## Na4O5U (No. 87), +2.25% strain along [001], no Poisson relaxation
HSE06 hybrid DFT results
theoretical minimum direct energy gap: 4.173 eV

## O6RuSr2Ti (No. 123), P4/mmm-type order, 33% pairs of dissimilar atoms
DFT (PBEsol) results
N(E) within ~0.4 eV of EF: 0.337 states/eV per atom
total energy with respect to the Fm-3m-ordered phase: 13.41 meV atom⁻¹

## AlMg2Ni (No. 194), ε_[1-100] = -1.5%, uniaxial
HSE06 hybrid DFT results
N(E) within ~0.2 eV of EF: 0.250 states/eV per atom
strain energy: 0.952 meV atom⁻¹
axial stress under uniaxial loading (tensile positive): -1.477 GPa

## Hf2O9Pb3Sn (No. 123), at a pressure of 1.5 GPa
DFT (PBEsol) results
remark: doubtful
effective mass of electrons: 0.27 m0

## Al2PdPt3Y2 (No. 156), ε_[0001] = -1.5%, uniaxial
HSE12s results
N(E) within ~0.2 eV of EF: 0.467 states/eV per atom

## Ag2O4Tl (No. 88)
MACE-MPA-0 (machine-learned potential) results
lowest zone-center optical phonon frequency (negative if imaginary): 49.46 cm^-1

## CrPt5 (No. 123)
DFT (PBEsol) results
remark: without LO-TO splitting
highest-frequency Γ mode without LO–TO splitting: 274 cm^-1

## Al4CoIr2 (No. 12)
SevenNet-l3i5 (machine-learned potential) results
remark: without LO-TO splitting
highest-frequency Γ mode without LO–TO splitting: 377 cm^-1